DFT results

rock-salt MnO (001), 13.3 Å thick film
functional: WC
remark: not the ground state
density of states within about 0.2 eV of the Fermi level: 0.397 states/eV per atom
spin polarisation near the Fermi level: 39.05 %
largest spin moment on one atom: 4.327 μB

CoFe (space group P6̄m2)
functional: PBE
remark: doubtful
density of states within about 0.2 eV of the Fermi level: 1.862 states/eV per atom
mean Fermi velocity: 2.383 10⁵ m/s

Ag₃Cd (100) (space group Pnnm), 5.0 Å thick film
functional: PBEsol
density of states within about 0.2 eV of the Fermi level: 0.384 states/eV per atom

Zr₃Ga₂ (100) (space group P4/mbm), 10.9 Å thick film
functional: r2SCAN
density of states within about 0.2 eV of the Fermi level: 1.172 states/eV per atom

FeSi-type AuBe (001), 11.6 Å thick film
functional: r2SCAN
density of states within about 0.2 eV of the Fermi level: 0.201 states/eV per atom

HfTiSi₂, (100)-oriented slab, ca. 7 Å thick, in the ordered crystal's own setting, outermost Ti sites occupied by V
functional: PBE
density of states within about 0.2 eV of the Fermi level: 0.646 states/eV per atom
spin polarisation near the Fermi level: 17.82 %
largest spin moment on one atom: 1.323 μB

Ga₁₃C₂ (112̄0) (space group R3̄m), 7.6 Å thick film
functional: PBE+D3(BJ)
density of states within about 0.2 eV of the Fermi level: 0.273 states/eV per atom

HfNbSe4 (space group P2/m), sheet, 1 layer
functional: r2SCAN
remark: doubtful
density of states within about 0.2 eV of the Fermi level: 0.420 states/eV per atom

NiH (space group Fm-3m), (001) surface, 11.2 Å film
functional: PBE
remark: doubtful
density of states within about 0.2 eV of the Fermi level: 0.494 states/eV per atom

Nb₄N₅ (001) (space group I4/m), 4.3 Å thick film
functional: rev-vdW-DF2
density of states within about 0.2 eV of the Fermi level: 0.249 states/eV per atom

IrSi₂ (111) (space group Fm3̄m), 6.6 Å thick film
functional: LDA
density of states within about 0.2 eV of the Fermi level: 0.505 states/eV per atom

CoAgCu (112̄0) (space group P3m1), 6.6 Å thick film
functional: PBEsol
remark: not the ground state
density of states within about 0.2 eV of the Fermi level: 0.868 states/eV per atom
spin polarisation near the Fermi level: -61.40 %
largest spin moment on one atom: 1.785 μB

MoC (110) (space group F4̄3m), 4.9 Å thick film
functional: PBE
density of states within about 0.2 eV of the Fermi level: 0.378 states/eV per atom

Sn₃Si₂CGe₄ (100) (space group Imm2), 6.0 Å thick film
functional: PBE+D3(BJ)
density of states within about 0.2 eV of the Fermi level: 0.244 states/eV per atom

CuTe (space group Fm3̄m)
functional: PBEsol
density of states within about 0.2 eV of the Fermi level: 0.492 states/eV per atom
mean Fermi velocity: 9.658 10⁵ m/s

Ti₃CN₂ (001) (space group I4/mmm), 19.1 Å thick film
functional: WC
density of states within about 0.2 eV of the Fermi level: 0.345 states/eV per atom